First-principles data

LiTaTe2 [P63/mmc]
functional: PBEsol
lowest q = 0 optical phonon frequency ν_opt (minus sign if imaginary): 31.64 cm^-1

CdZn₃S₂Se₂ [Pmm2]
functional: HSE12s
lowest q = 0 optical phonon frequency ν_opt (minus sign if imaginary): 52.38 cm^-1

WCo₂Ni₂Al₅ [R3m]
functional: PET-OMat-S (machine-learned potential)
lowest q = 0 optical phonon frequency ν_opt (minus sign if imaginary): 97.33 cm^-1

ZrTiFe2Ir2Ga2 [P-4m2]
functional: PET-OMat-S (machine-learned potential)
lowest q = 0 optical phonon frequency ν_opt (minus sign if imaginary): 102.8 cm^-1